First-principles data

When TiV2Sb (Ama2) is calculated with PET-OMat-S (machine-learned potential), the bulk modulus B is 138 GPa.
When AgCu (Pm-3m) is calculated with GGA-PBEsol, the volume is 14.0 Å^3/atom.